When monoclinic CoMnO(PO4) in C2/c is calculated with r²SCAN, the maximum altermagnetic spin splitting is 0.24 eV, the avg. altermagnetic splitting ΔE_avg is 0.042 eV and the energy of the lowest non-altermagnetic order relative to the lowest altermagnetic order is 1.6 meV per magnetic atom.